First-principles data

Q: What does DFT (LDA) give for Ag2NaPoF (P4/mmm, no. 123) (remark: doubtful: the cell and its end members may not have kept one structure)?
A: The mixing energy relative to Na3PoF and Ag3PoF in the Pm-3m structure is -64.51 meV atom⁻¹.